First-principles data

InGaZnO4 (amorphous, low density, 4.75 g/cm³), Zn atom (bonded to 4 O; 3.18 Å from the defect) at an O vacancy holding one H (charge -1; as H on metal; the missing O was bonded to 1 Ga and 3 Zn; nearest metals Ga at 1.7 Å, Zn at 1.8 Å, Zn at 2.1 Å, Ga at 3.7 Å and In at 3.7 Å)
functional: DFT-r2SCAN
remark: such values missed their lab check; a learned potential made the glass; it may ionize in a larger cell; metals trap two of the electrons, and in HSE06 such forms are almost never as stable as charge +1
⁶⁷Zn NMR quadrupolar coupling parameter C_Q: 27.9 MHz
quadrupolar asymmetry parameter ηQ: 0.45